crystal	space group	system	method	remark	result
Al3BN2As2	P3m1	same cell size and shape as Al3BN2P2	r²SCAN	-	frequency of the lowest Γ-point optical mode (negative values denote imaginary frequencies) 60.24 1/cm
MoWAl	I4mm	-	GGA-PBEsol	-	frequency of the lowest Γ-point optical mode (negative values denote imaginary frequencies) 165.2 1/cm; basal-plane ρ_e-ph at 300 K 54.32 μΩ cm; phonon-induced electrical resistivity in the c direction at 300 K 32.33 μΩ cm; electron-phonon coupling parameter 1.181; electron mean free path λ (300 K) 2.921 nm
WZnAl2	I-4m2	-2% biaxial strain in the (001) plane	GGA-PBEsol	-	frequency of the lowest Γ-point optical mode (negative values denote imaginary frequencies) 133.2 1/cm
Ru3Zn	P-6m2	under biaxial strain of +2% in the (10-10) plane	HSE	-	frequency of the lowest Γ-point optical mode (negative values denote imaginary frequencies) 84.94 1/cm
GaAlPN	Pmm2	-	LDA	-	frequency of the lowest Γ-point optical mode (negative values denote imaginary frequencies) 160.2 1/cm
Pd2Ni	I4/mmm	under uniaxial strain of +1% in the [001] direction	SevenNet-l3i5 (machine-learned potential)	doubtful: it relaxed to a cell whose proportions differ from the given one's by over 8%	frequency of the lowest Γ-point optical mode (negative values denote imaginary frequencies) 124.3 1/cm
Lu2IClBr4	P1	-	rVV10	-	frequency of the lowest Γ-point optical mode (negative values denote imaginary frequencies) 40.56 1/cm
TiNbAl	P63/mmc	+1.2% shear strain between [11-20] and [1-100]	r²SCAN	-	frequency of the lowest Γ-point optical mode (negative values denote imaginary frequencies) 119.1 1/cm
In3Al2AsSb4	R3m	-	r²SCAN	-	frequency of the lowest Γ-point optical mode (negative values denote imaginary frequencies) 29.11 1/cm
InAl2P3	P3m1	pressurized to 3 GPa	r²SCAN	-	frequency of the lowest Γ-point optical mode (negative values denote imaginary frequencies) 65.95 1/cm; κ_l,avg (300 K) 37.53 W/mK; phonon thermal conductivity κ_ph in the plane normal to c at 300 K 45.34 W/mK; c-axis phonon thermal conductivity κ_ph at T = 300 K 21.90 W/mK; directionally averaged lattice thermal conductivity at 300 K without isotope scattering 37.62 W/mK
K4Na2PAs	P-6m2	-	HSE	-	frequency of the lowest Γ-point optical mode (negative values denote imaginary frequencies) 61.59 1/cm
Ag4SSe	P4mm	-	BLYP	doubtful: it relaxed to a cell whose proportions differ from the given one's by over 8%	frequency of the lowest Γ-point optical mode (negative values denote imaginary frequencies) 33.37 1/cm